First-principles data

compound, symmetry, theory, remark, electron effective mass [electron masses]
Li₂ThGeSeS₃, Pm, revTPSS, -, 0.77
TeSO₄, Ima2, r²SCAN+D4, -, 0.62
AgBi₃O₆, P2/m, PBEsol+U, -, 2.05
Li₄HgN₂, R-3m, r2SCAN, -, 0.48
In5AlP4As2, P3m1, r2SCAN, -, 0.07
Ga2Si2O7, Fd-3m, r²SCAN+rVV10, -, 0.31
BaSrH₃Cl, C2/m, r2SCAN, -, 0.58
Na₄OBrI, I4mm, TASK, -, 0.38
Li2SrSnTe3Se, Cm, r²SCAN+D3(BJ)-ATM, -, 0.35
PbZn₃S₂Se₂, Pm, MGGAC, -, 0.54
SrAsPN₄, Cc, r2SCAN, -, 0.64
Li₂PbSSe₂, Cmc2₁, rSCAN, -, 0.76
ordered Ga₀.₄Al₀.₆N, R3m, r2SCAN, -, 0.25
HfSnSSe₃, P3m1, rev-vdW-DF2, -, 0.39
InHgF₃, Pm-3m, LDA, -, 0.71
Na₂Li₂BaP₂, R-3m, HSE06, -, 0.40
K₂SnBr₄, C2/m, TPSS, -, 0.67
ordered CaSe₀.₂₅Te₀.₇₅, Cmmm, r2SCAN, doubtful, 0.37
Na2MgZnAs2, P-4m2, LMBJ, -, 0.18
CsKAuSb, P2₁/m, HLE16, -, 0.54
CaMg₂P₂, P-3m1, PBEsol, -, 0.39
ordered Cs₀.₅Rb₁.₅Te, P-4m2, PBEsol, -, 0.30
MgZn4S3Te2, R3m, AM05, -, 0.14
Sr3InPO3, P63/mmc, r²SCAN+D4, -, 0.17